{"formula": "sapphire (aluminium oxide)", "case": "Gd_Al, neutral, averaged over directions", "xc": "PBEsol (partly with r²SCAN force constants) + T-matrix and Boltzmann transport", "remark": "the same calculation in r2SCAN missed its lab check; may not be converged in the phonon mesh", "threshold defect concentration (lowering the lattice thermal conductivity at 300 K by 10%) [cm⁻³]": 1.3e+19, "threshold defect concentration (lowering the lattice thermal conductivity at 300 K by 50%) [cm⁻³]": 2.3e+20}
{"formula": "bare TiN(100)", "case": "(1-ethyl-1,4-cyclohexadiene)(ethylbenzene)ruthenium adsorbed on a full inhibitor layer of butanethiol (bound by BuSH → C4H9S* + ½ H2; 5.6 per nm²), 1.78 nm² cell, gas at 10 Pa", "xc": "transition-state theory on optB88-vdW//r²SCAN+rVV10", "remark": "not checked against measurements; the reference layer relaxed to a lower form; with estimated vibrations", "log10 of the equilibrium fractional coverage by the intact molecule, ignoring reactions (250 °C)": -9.1}
{"formula": "gas-phase ion-pair formation e⁻ + ScCl2(OiPr) → ScCl2⁻ + OiPr⁺ (rearranged) + e⁻", "xc": "B2GP-PLYP-D3(BJ)//ωB97X-D3(BJ)", "remark": "not checked against measurements", "thermochemical threshold energy at 0 K [eV]": 9.38}
{"formula": "Cl on S's site with added H near the interface of amorphous HfO2 on monolayer MoS2", "case": "1.3 Å into the monolayer MoS2 from interface 1", "xc": "HSE06+D3(BJ)", "remark": "one site in one model; a lower electronic state wasn't relaxed; includes a wider rearrangement of the stack; its depth differs with its charge; not checked against measurements", "binding energy (positive if bound) relative to interstitial H 0.2 Å into the amorphous HfO2 (Fermi level at the CBM of monolayer MoS2) [eV]": -0.63}
{"formula": "cubic scandium(III) oxide", "sg": "Ia-3", "case": "P_i, with the pure elements as reservoirs", "xc": "rev-vdW-DF2 with HSE06 band edges", "remark": "a lower state may be missing; an unsure finite-size correction; not checked against measurements", "formation energy with Fermi level in mid gap [eV]": 3.69, "most stable charge with Fermi level in mid gap [e]": 3}
{"formula": "amorphous SiO2 with 4.1 OH per nm²", "case": "tricarbonyl(trimethylenemethane)ruthenium adsorbed on a full inhibitor layer of tris(dimethylamino)(methyl)silane (bound by SiMe(NMe2)3 + H* → SiC5H15N2* + C2H7N; 1.4 per nm²), 1.45 nm² cell", "xc": "transition-state theory on ωB97M-V//r²SCAN+rVV10", "remark": "not checked against measurements; one patch of a glass that a learned potential made; the slab has a lower form; with estimated vibrations", "Arrhenius activation energy of molecular desorption (250 °C) [eV]": 0.58, "log10 of the rate constant of molecular desorption in s⁻¹ (150 °C)": 10.6, "log10 of the rate constant of molecular desorption in s⁻¹ (250 °C)": 12.0, "log10 of the rate constant of molecular desorption in s⁻¹ (350 °C)": 12.8}
{"formula": "second intermediate in the aqueous cleavage of the Si-O bond of Si(CH3)(OH)2-OH (a cluster model of a low-k organosilicate) by H3PO4", "case": "3 further explicit waters, etchant at 1 mol/L, associative path; at this point: adduct", "xc": "ωB97M-V/SMD//B3LYP-D4", "Si-O Wiberg bond order (bond to the leaving group)": 0.33, "intrinsic atomic orbital charge on the central Si [e]": 1.78, "intrinsic atomic orbital charge on the leaving O [e]": -0.71}
{"formula": "hexagonal ruthenium metal", "sg": "P63/mmc", "case": "isolated 1.71 nm thick (0001) slab, 8 atomic layers, with 7.9 N atoms/nm² adsorbed in an ordered layer on the top face", "xc": "r²SCAN", "height of N above the film's highest atom [Å]": 1.05, "shortest distance from adsorbed N to Ru [Å]": 1.89}
{"formula": "a-Ga-Zn-O (cation ratio Ga:Zn = 1:5)", "case": "Zn atom (bonded to 3 O and 1 H; to 4 O without the defect; 2.12 Å from the defect) at an O vacancy holding one H (charge +1; as H on metal; the missing O was bonded to 1 Ga and 3 Zn; nearest metals Zn at 1.5 Å, Zn at 2.1 Å, Zn at 2.1 Å, Ga at 2.4 Å and Zn at 3.4 Å)", "xc": "LAK on r²SCAN geometries", "remark": "such values missed their lab check; a learned potential made the glass", "quadrupole coupling C_Q of ⁶⁷Zn [MHz]": 41.9}
{"formula": "bare amorphous InGaZnO4", "case": "C atom (bonded to H and 2 C; one of 5 alike) of intact adsorbed aniline, coverage 0.86 per nm²", "xc": "HSE06 ΔSCF on r²SCAN+rVV10 geometries", "remark": "its lab check passed, but had no case like this; one small patch, and a learned potential made the glass", "core-level C 1s binding energy (from the vacuum level of the adsorbate-free surface, calibrated to one measured line) [eV]": 290.95}
{"formula": "tetragonal TiAlN2 (titanium aluminum nitride)", "sg": "I41/amd", "case": "Ni_i, an ordered alloy", "xc": "optB86b-vdW on r²SCAN geometries", "remark": "not checked against measurements", "solution energy (against bulk Ni) [eV]": 5.96}
{"formula": "OH-covered Cu2O(100) (5.6 bridging OH per nm²), a model for native Cu oxide", "case": "reaction HfCl4 → HfCl3* + Cl* at a full inhibitor layer of ethanol (bound by EtOH + OH* → C2H5O* + H2O; 5.6 per nm²), less one molecule per cell,, 1.43 nm² cell, gas at 10 Pa", "xc": "transition-state theory on HSE06-D3(BJ)//r²SCAN+rVV10", "remark": "not checked against measurements; a higher saddle may lie on the way; a product has no bond to the surface, and might desorb; with estimated vibrations", "log10 of the reverse rate constant in s⁻¹ (250 °C)": 2.7}
{"formula": "Pca21-phase HfO2 with Ta on 12.5% and vacancies on 3.12% of the cation sites, the vacancies compensating the dopant charge", "case": "stress-free, one quasi-random Hf27Ta4O64 cell, single domain, axis 1 the long one and 3 along the polarization as counted from fluorite", "xc": "r²SCAN+rVV10", "remark": "not checked against measurements", "piezoelectric constant d33 [pm/V]": -2.4, "piezoelectric constant d31 [pm/V]": -3.5, "piezoelectric constant d32 [pm/V]": -3.0, "piezoelectric constant d15 [pm/V]": -2.2, "piezoelectric constant d24 [pm/V]": 5.3, "piezoelectric constant d33,f of a clamped film (along c) [pm/V]": -4.28}
{"formula": "amorphous indium-gallium-tin oxide with a cation ratio of In:Ga:Sn = 1:1:1", "xc": "DD-PBE0", "remark": "a learned potential made the glass; not checked against measurements", "electronic dielectric constant": 3.72}
{"formula": "amorphous In-Ga-Zn oxide (In:Ga:Zn = 4:2:3)", "case": "In atom (bonded to 6 O; 3.41 Å from the defect) at an O vacancy holding one H (charge +1; as H on metal; the missing O was bonded to 2 In and 1 Ga; nearest metals Ga at 1.6 Å, In at 2.1 Å, In at 2.9 Å, In at 3.1 Å and Ga at 3.2 Å)", "xc": "LAK on r²SCAN geometries", "remark": "such values missed their lab check, which had only other elements; a learned potential made the glass", "quadrupole coupling C_Q of ¹¹⁵In [MHz]": 110}
{"formula": "pyridine adsorbed on amorphous Si3N4 with 4.3 NH2 and 4.3 NH per nm²", "case": "coverage 0.86 per nm², intact", "xc": "r²SCAN+rVV10", "remark": "not checked against measurements; one small patch, and a learned potential made the glass; the surface is metastable, as it has a lower form", "adsorption energy (negative if bound) [eV]": -0.73}
{"formula": "clean Cu(111)", "case": "reaction RuO4 → RuO3* + O* (dissociative adsorption), 0.88 nm² cell", "xc": "r²SCAN+rVV10", "remark": "not checked against measurements; a structure isn't fully relaxed", "reaction energy (from the separated reactants to the product) [eV]": -3.01}
{"formula": "the gas-phase reaction OCHNCO → NHCO + CO", "xc": "PBE0-D3(BJ)", "remark": "not checked against measurements", "reaction enthalpy at 298 K [kJ/mol]": 30.5, "reaction entropy at 298 K and 1 bar [J/(mol K)]": 142}
{"formula": "tetragonal BaZn2Si2 (barium zinc silicide)", "sg": "I4/mmm", "case": "r2SCAN structure", "xc": "LAK + Boltzmann transport with a constant mean free path", "remark": "the same calculation in r2SCAN missed its lab check", "apparent carrier density from the size of the mean Hall coefficient at 295 K [×10²² cm⁻³]": 1.05, "Hall mobility at 295 K per nm of mean free path [cm²/(V s)]": 1.92}
{"formula": "splitting of surface-bound SiOC(CH3)(CHC(CH3)(O)) into surface-bound acac and one Si adatom on the (111) face of Mo", "case": "acac: acetylacetonate", "xc": "RPBE//rev-vdW-DF2", "remark": "not checked against measurements", "reaction energy (each species adsorbed separately) [eV]": -0.72}
{"formula": "a-HfO2 (6.7 OH/nm²)", "case": "reaction CH3O3S* + H* → MeSO3H at a full inhibitor layer of methanesulfonic acid (bound by MeSO3H + OH* → CH3SO3* + H2O; 4.2 per nm²), 1.19 nm² cell", "xc": "transition-state theory on ωB97M-V//r²SCAN+rVV10", "remark": "r2SCAN+rVV10 missed its lab check on layers' densities and losses; a higher saddle may lie on the way; one patch of a glass that a learned potential made; the loss may only thin the layer", "log10 of the net rate per site in s⁻¹, ignoring competing reactions (150 °C)": -10.2, "log10 of the net rate per site in s⁻¹, ignoring competing reactions (250 °C)": -4.7, "log10 of the net rate per site in s⁻¹, ignoring competing reactions (350 °C)": -1.0, "log10 of the net rate per site in s⁻¹, ignoring competing reactions (450 °C)": 1.7}
{"formula": "the aqueous equilibrium [Ni(NH2OH)(H2O)5]²⁺ ⇌ [Ni(NH2O)(H2O)5]⁺ + H⁺", "case": "ligand, in any protonation state: hydroxylamine", "xc": "r²SCAN-D4/SMD//B3LYP-D4 with 12 explicit outer waters", "remark": "the same calculation in ωB97M-V/SMD missed its lab check; the method's mean absolute error on like measurements is 2.6 log units", "pKa at 25 °C": 4.3}
{"formula": "monoclinic gallia", "case": "(O_i + O_i) complex, charge +2, on the O site with 3 Ga at 1.84 to 1.94 Å, atom: O with 2 O at 1.42 to 1.44 Å, part of the defect", "xc": "HSE06 ΔSCF on r²SCAN geometries", "remark": "such values missed their lab check", "core-level O 1s binding-energy shift (relative to the mean over O's sites in the perfect crystal) [eV]": 5.94}
{"formula": "alpha-zirconium diantimonide", "case": "r2SCAN structure, axes c < a < b", "xc": "r²SCAN with spin–orbit coupling + Boltzmann transport with a constant mean free path", "remark": "the same calculation in r2SCAN missed its lab check; the mean Hall coefficient's sign depends on the scattering that is assumed; so anisotropic that a polycrystal's value can lie far from the mean", "ordinary weak-field Hall coefficient at 295 K (negative if electron-like) (field along a) [×10⁻¹⁰ m³/C]": 24.3, "ordinary weak-field Hall coefficient at 295 K (negative if electron-like) (field along b) [×10⁻¹⁰ m³/C]": 20.2, "ordinary weak-field Hall coefficient at 295 K (negative if electron-like) (field along c) [×10⁻¹⁰ m³/C]": -49.3, "ordinary weak-field Hall coefficient at 295 K (negative if electron-like) (averaged over directions) [×10⁻¹⁰ m³/C]": -1.57}